DFT results

Q: What does DFT (PBE) give for KCuH$_3$ [#140] (+3% (001) biaxial strain) (remark: doubtful)?
A: The lowest optical phonon at the zone centre (negative if imaginary) is -77.70 cm⁻¹.

Q: What does PET-OMat-S (machine-learned potential) give for Ag$_2$PdSn [#59]?
A: The lowest optical phonon at the zone centre (negative if imaginary) is 39.74 cm⁻¹.

Q: What does PET-OMat-S (machine-learned potential) give for YGa$_2$Al$_3$N$_6$ [#156]?
A: The lowest optical phonon at the zone centre (negative if imaginary) is 48.80 cm⁻¹.

Task: estimate the MACE-MPA-0 (machine-learned potential) result for IrPd2NiGe4 [Pm].
Answer: lowest optical phonon at the zone centre (negative if imaginary) 75.00 cm⁻¹

Task: estimate the MACE-MPA-0 (machine-learned potential) result for Ga3PSb2 [Imm2] (-3.6% biaxial strain in the (010) plane).
Answer: lowest optical phonon at the zone centre (negative if imaginary) 56.90 cm⁻¹

Task: estimate the DFT (LDA) result for B2TaNbO8 [I-4m2].
Answer: lowest optical phonon at the zone centre (negative if imaginary) 143.6 cm⁻¹, mean electronic relative permittivity 5.502, long-wavelength refractive index (mean over directions) 2.346 and birefringence (extraordinary less ordinary index) -0.024

Q: What does PET-MAD-S 1.6 (machine-learned potential) give for ZrTi$_2$N$_3$ [#139] (+2% (001) biaxial strain)?
A: The lowest optical phonon at the zone centre (negative if imaginary) is 160.5 cm⁻¹.

Q: What does PET-MAD-S 1.6 (machine-learned potential) give for CsGeClI$_2$ [#123]?
A: The lowest optical phonon at the zone centre (negative if imaginary) is -171.8 cm⁻¹.